Calculated properties

r2SCAN meta-GGA gives CoFe₃Ni₄ [Cmm2] a magnetic moment per atom of 1.6 μB/atom.

WC predicts that CoCu [P-6m2] (at 2 GPa) has a density of states within about 0.2 eV of the Fermi energy of 1.034 states/eV per atom, an average Fermi velocity of 3.061 10⁵ m/s, a spin polarization P close to the Fermi level of -65.83 % and a largest single-site spin moment (m_max) of 1.558 μB.

HSEsol gives BaCa₆ [R3̄] a density of states within about 0.2 eV of the Fermi energy of 1.164 states/eV per atom.

rVV10 gives C6H5IN2 [P-1] (remark: doubtful) an effective mass of electrons of 3.25 m0.